## c-BN, Cu on B's site, charge -1, spin 1/2, about Cs symmetry
r2SCAN on HSE06 geometries results
net spin on all the B atoms: 0.01 electrons
net spin on all the Cu atoms: 0.52 electrons
net spin on all the N atoms: 0.47 electrons

## 4H-silicon carbide (space group P63mc), B–Ga defect pair (BC–GaSi), polytype: 4H, defect charge: -1, total spin: 1/2, Si site: hexagonal, C site: quasi-cubic, approx. defect point group: Cs
PBEsol on HSE06 geometries results
net spin on all the B atoms: 0.36 electrons
net spin on all the C atoms: 0.39 electrons
net spin on all the Ga atoms: 0.13 electrons
net spin on all the Si atoms: 0.12 electrons

## C (space group Fd-3m), B on C's site next to O on C's site, charge -2, spin 1/2, about C1 symmetry
DFT-HSE06 results
net spin on all the B atoms: 0.00 electrons
net spin on all the C atoms: 0.88 electrons
net spin on all the O atoms: 0.12 electrons

## β-silicon nitride, B–Si defect pair (BSi–SiN), defect charge +1, S = 1/2, N position (3 × Si, d_avg = 1.73 Å), ~C1 point symmetry
DD-PBE0 on HSE06 geometries results
net spin on all the B atoms: 0.14 electrons
net spin on all the N atoms: 0.40 electrons
net spin on all the Si atoms: 0.46 electrons